Calculated properties

crystal & symmetry & case & method & remark & result \\
\hline
Sn3S4Se2 & P3m1, no. 156 & Sb incorporated on the Se sublattice (site 1 of 2), with 12.5% antimony & r2SCAN+D3(BJ) & - & a-axis lattice constant 3.713 Å; c-axis lattice parameter 18.40 Å; average distance from the impurity site to the 3 nearest atoms 2.898 Å; change in cell volume per atom 1.346 % \\
TlCs2As & P21/m, no. 11 & - & HSE & - & calculated minimum direct band gap 0.473 eV \\
V2Ga2O7 (010) surface & C2/m, no. 12 & film thickness 4.3 Å & DFT-LDA & doubtful: it includes the strain energy of another functional's geometry & surface energy per unit area 1.31 J m-2 \\
GaAl3Li2Sc4 & Amm2, no. 38 & - & r²SCAN & - & average bond length from Al to its 9 closest atoms 2.849 Å \\